Calculated properties

According to DFT-PBEsol, trigonal ordered Mg0.5Cd0.5Se0.75Te0.25 in P3m1 has a ΔHf of -0.79 eV atom⁻¹.
At the DFT-PBEsol level, orthorhombic Sr3SnTi2O9 in Cmmm shows a ΔHf of -2.94 eV atom⁻¹.
According to RPBE, tetragonal LaNiCoGe2 in I-4m2 (remark: doubtful: it includes the strain energy of another functional's geometry) has a ΔHf of -0.51 eV atom⁻¹.
According to DFT-PBEsol, Cd2SSe in R-3m (remark: doubtful: it includes the strain energy of another functional's geometry) has a ΔHf of -0.54 eV atom⁻¹.
At the DFT-PBE level, In2GaSbAs2 in P3m1 shows a ΔHf of -0.22 eV atom⁻¹.
According to DFT-PBE, trigonal ordered CdS0.25Se0.5Te0.25 in P3m1 (remark: doubtful: it includes the strain energy of another functional's geometry) has a ΔHf of -0.56 eV atom⁻¹.
At the DFT-PBE level, Nb5C2N3 in R-3m shows a ΔHf of -0.85 eV atom⁻¹.
At the DFT-PBEsol level, monoclinic PtNi3Ge4 in Pm (remark: doubtful: it includes the strain energy of another functional's geometry) shows a ΔHf of -0.40 eV atom⁻¹.
According to PET-MAD-S 1.6 (machine-learned potential), orthorhombic V2Ti2CN3 in Pmm2 has a ΔHf of -1.43 eV atom⁻¹.
At the DFT-PBEsol level, monoclinic NaMgHCl2 in P2/m shows a ΔHf of -1.30 eV atom⁻¹.
According to WC, LuCl3 in P63/m (remark: doubtful: it includes the strain energy of another functional's geometry) has a ΔHf of -2.24 eV atom⁻¹. Experiment gives LuCl3 (C2/m) a formation enthalpy of -226 kcal/mol (298 K, critical evaluation of experiments).
According to PBE+D3(BJ), trigonal NbReS2Se2 in P3m1 has a ΔHf of -0.66 eV atom⁻¹.